{"formula": "MnP-type IrSi", "sg": "Pnma", "xc": "rVV10", "density of states within about 0.2 eV of the Fermi level [states/eV per atom]": 0.445}
{"formula": "intermetallic LaNiCu₂", "sg": "P1̄", "case": "(001) surface plane, t_film = 12.0 Å", "xc": "GAM", "density of states within about 0.2 eV of the Fermi level [states/eV per atom]": 0.733}